InGa2P3 [P3m1, trigonal], neutral H_i, 36-atom host supercell / HSE06 hybrid DFT (remark: doubtful: differences from other cells or methods may come from unequal k-meshes, smearings or other settings) / computed widest gap near the Fermi level 0.817 eV / net spin moment of the cell 1 μB / largest spin moment on one atom 0.170 μB
Na6OTe2 [P-3m1], neutral Te interstitial, 27-atom cell / r2SCAN meta-GGA / computed widest gap near the Fermi level 1.880 eV / computed gap between filled and empty levels 1.880 eV